Computed values

* Sr₂PtPd₃Ga₄ in P4̄m2, neutral Pd vacancy (4-fold site), 30-atom host supercell, chemical potentials taken from the elemental phases: PET-OMat-S (machine-learned potential) defect formation energy 1.15 eV